Simulation summary

- BaLa₂HfO₆ (P2₁/c): DFT (LDA) avg. NN distance at the Ba site (6 neighbors) 2.626 Å